tetragonal La₂Ir₃PtSb₄ [P-4m2] by r²SCAN => NN Ir–Sb separation 2.59 Å, NN Pt–Sb separation 2.68 Å, NN La–Ir separation 3.44 Å
tetragonal Li₂Zr₂CoIrSn₂ [P-4m2] by r²SCAN => NN Co–Sn separation 2.72 Å, NN Li–Sn separation 2.72 Å, NN Li–Zr separation 2.73 Å, NN Zr–Ir separation 2.78 Å
rhombohedral K₃(B₁₂H₁₂)Br [R-3m] by r²SCAN => NN B–H separation 1.19 Å, NN K–H separation 2.88 Å, NN H–Br separation 3.20 Å
monoclinic SrAgSbSe₃ [P2₁/m] by r²SCAN+rVV10 => NN Ag–Se separation 2.72 Å, NN Sb–Se separation 2.76 Å, NN Sr–Se separation 3.13 Å
monoclinic Zn₂CrWO₆ [P2₁/c] by r²SCAN+U => NN W–O separation 1.94 Å, NN Cr–O separation 1.99 Å, NN Zn–O separation 1.99 Å
rhombohedral K₂MgInCl₆ [R-3m] by r²SCAN+rVV10 => NN Mg–Cl separation 2.35 Å, NN In–Cl separation 2.51 Å, NN K–Cl separation 3.17 Å
orthorhombic ScAu₂Si [Cmcm] by r²SCAN => NN Au–Si separation 2.53 Å, NN Sc–Si separation 2.85 Å
orthorhombic C₅H₄ClN₃O₂ [Pnma] by r²SCAN+rVV10 => NN H–N separation 1.01 Å, NN C–H separation 1.08 Å, NN O–N separation 1.23 Å, NN C–N separation 1.32 Å, NN C–Cl separation 1.73 Å